MoTeSe in R3m; LDA (VWN); hole mass (harmonic mean over directions): 1.055 m_e
NbSSe, sheet, two layers, turned 180°, Se over a hollow; PBE+D3(BJ) (remark: doubtful); work function: 5.88 eV
Co3Ni3N2 in P312, #149, superlattice with a 2 + 2 repeat; PBEsol; formation energy: -0.06 eV per atom
Mn2NiCuSb2 in P-4m2, #115; SevenNet-0 (machine-learned potential); shear modulus (Hill average): 20.81 GPa; Young's modulus (Hill average): 57.93 GPa; elastic constant C11: 119.6 GPa; elastic constant C12: 71.55 GPa; elastic constant C13: 76.91 GPa; elastic constant C33: 114.4 GPa